Calculated properties

Compound	Space group	Functional	Result
bismuth gallium oxide (BiGaO3)	R3c	r2SCANh, of the electrons alone, at long wavelengths	Δn 0.056; RI 2.282
tantalum chromium carbide (Ta2Cr2C3)	C2/m	DFT (PBEsol)	rigidity modulus 172 GPa; tensile modulus 426 GPa